DFT results

HSE06 gives orthorhombic La2Fe4AsPN2 (space group Amm2) a magnetic moment per atom of 1.39 μB/atom.
r2SCAN predicts that orthorhombic Mg2InY3Zn3 (space group Amm2) has a ρ_calc of 5.177 g/cc, an average nearest-neighbor distance of 2.881 angstrom, a cell parameter a of 4.383 angstrom, a lattice parameter b of 12.61 angstrom, a lattice constant c of 7.267 angstrom and an average distance between Mg and its 12 nearest neighbours of 3.144 angstrom.
r2SCAN predicts that cubic ScZrRh2 (space group Fm-3m) has a volume of 17.2 A^3/atom.
PET-OMat-S (machine-learned potential) gives a (010) slab of monoclinic HfZr2Cr2N5 (space group C2/m) (8.9 Å thick film) a surface energy per unit area of 0.87 J/m2.